Formula & Symmetry & System & Theory & Mean density of states in a window of roughly ±0.4 eV centred on E_F [states/eV per atom] & Spin polarization near the Fermi level [%] & net μ_spin per cell [μ_B] & Largest local spin magnetic moment μ_spin [μ_B] \\
\hline
VSnTe4 & P2/m & neutral Sn-site vacancy (v(Sn)), 24-site supercell & rVV10 & 0.729 & 1.34 & 0.437 & 1.367 \\